When one impact of a neutral 8 eV He atom on clean (100) surface of tungsten (incident along the normal, on a line that passes 0.90 Å from W at the top and 1.31 Å from W 1.5 Å below the top, slab at 0 K) is calculated with r2SCAN molecular dynamics (remark: one trajectory, not a mean), the He projectile depth at deepest penetration (from the topmost host atom, positive downward) is -0.81 Å, the shortest distance reached between the projectile and any tungsten atom is 1.32 Å and the maximum recoil energy of any W target atom is 0.32 eV.